DFT results

We ran r2SCAN+rVV10 with HSE06 band edges on R-3m NaErS2(0001) on R-3m RbErO2(10-14) (remark: 4f levels left out) and found that its valence-band offset (NaErS$_{2}$ minus RbErO$_{2}$) is 0.737 eV and its conduction-band offset (NaErS$_{2}$ minus RbErO$_{2}$) is -1.21 eV. When the lead iodide (0001) [4H polytype]/gallium arsenide (110) heterointerface, lattice match 2 is calculated with r2SCAN+rVV10 with HSE06 band edges, the valence-band offset (PbI$_{2}$ minus GaAs) is -1.46 eV and the conduction-band offset (PbI$_{2}$ minus GaAs) is -0.564 eV. When the thorium oxytelluride (001)/silver indium oxide (01-12) heterointerface is calculated with r2SCAN+rVV10 with HSE06 band edges, the valence-band offset (ThOTe minus AgInO$_{2}$) is 0.692 eV and the conduction-band offset (ThOTe minus AgInO$_{2}$) is -0.384 eV. When P-3m1 HfSe2(0001) on Fd-3m Si(111), fit 2 is calculated with r2SCAN+rVV10 with HSE06 band edges, the valence-band offset (HfSe$_{2}$ minus Si) is -0.128 eV and the conduction-band offset (HfSe$_{2}$ minus Si) is -0.245 eV.